Computed values

Q: What does r²SCAN, harmonic give for CaMg2H6 (P-31m)?
A: The lowest optical phonon at Γ (negative if imaginary) by r2SCAN is 168 cm⁻¹, the highest phonon at Γ without the LO shift by r2SCAN is 1367 cm⁻¹, the lowest phonon among the waves that double the cell (negative if imaginary) by r2SCAN is 25 cm⁻¹, the most imaginary phonon (negative, or 0 if there is none) by r2SCAN is 0 cm⁻¹, the top of the phonon spectrum by r2SCAN is 1367 cm⁻¹ and the mean phonon frequency by r2SCAN is 714 cm⁻¹.